Calculated properties

| formula | symmetry | system | method | remark | highest optical phonon frequency at Γ [cm⁻¹] |
|---|---|---|---|---|---|
| CsYSTe | R3m | - | HISS | without LO-TO splitting | 241 |
| Ga$_3$PAsSb | Cm | - | PBEsol | without LO-TO splitting | 348 |
| TaAuAl | P-62m | - | SevenNet-0 (machine-learned potential) | without LO-TO splitting | 299 |
| Au$_5$Cd | P-62m | - | LDA | without LO-TO splitting | 182 |
| Ca3Al2As4 | C2/c | +2.4% biaxial strain in the (010) plane, other dimensions held | r2SCAN | without LO-TO splitting | 352 |
| ScZrRuCu | F-43m | - | MACE-MPA-0 (machine-learned potential) | without LO-TO splitting | 216 |
| TaRuNiCu | Pmmm | -1.6% biaxial strain in the (001) plane | PET-OMat-S (machine-learned potential) | without LO-TO splitting | 254 |
| CdHgZn$_2$Se$_4$ | P3m1 | - | r2SCAN | without LO-TO splitting | 226 |
| rocksalt ScSe | Fm-3m | +1.5% biaxial strain in the (110) plane | optB88-vdW | without LO-TO splitting | 232 |
| Si$_4$GeSn$_3$ | Pmm2 | at 0.5 GPa | HSE06 | without LO-TO splitting | 446 |
| Rh$_3$Ir | Pm-3m | +3% uniaxial strain along [001], other dimensions held | r2SCAN | without LO-TO splitting | 212 |
| BiO$_2$ | C2/c | - | LDA | without LO-TO splitting | 633 |
| Pd$_3$Co$_2$CuIn$_6$ | R-3 | - | SevenNet-l3i5 (machine-learned potential) | without LO-TO splitting | 180 |
| Zr$_3$CoPtNiAl$_3$ | P-6 | - | MACE-MPA-0 (machine-learned potential) | without LO-TO splitting | 301 |
| Mg$_5$ZnS$_2$Te$_4$ | P3m1 | +1.2% biaxial strain in the (0001) plane | r2SCAN | without LO-TO splitting | 371 |
| InGa$_3$PBi$_3$ | P3m1 | - | PBEsol | without LO-TO splitting | 295 |
| Ga$_3$N$_2$As | P3m1 | +1% biaxial strain in the (10-10) plane | r2SCAN | without LO-TO splitting | 640 |
| HfTe$_2$ | R-3m | - | LDA | without LO-TO splitting | 183 |
| Rb$_2$NaCaF$_6$ | Fm-3m | at 3 GPa | r2SCAN | without LO-TO splitting | 453 |
| La2Ru2GeSi | P4mm | at 8 GPa | PET-OMAD-S (machine-learned potential) | without LO-TO splitting | 370 |
| Mg$_4$Te$_3$O | P-43m | - | LDA | without LO-TO splitting | 406 |
| SrTl$_2$O$_2$ | R-3m | - | PET-OMAD-S+D3(BJ) (machine-learned potential) | without LO-TO splitting | 426 |
| VRhSn | F-43m | on the lattice of TaRhSn | r2SCAN | without LO-TO splitting | 197 |
| LaPdMnGe2 | I-4m2 | at 20 GPa | HSE06 | doubtful; without LO-TO splitting | 303 |